compound	system	theory	remark	adsorption energy (negative if bound) [eV]
tBuCOOH adsorbed on amorphous SiO2 with 4.1 OH per nm²	coverage 0.69 per nm², intact	RPBE-D3//r2SCAN+rVV10	the same calculation in r2SCAN+rVV10 missed its lab check; one small patch, and a learned potential made the glass; the surface is metastable, as it has a lower form	-1.18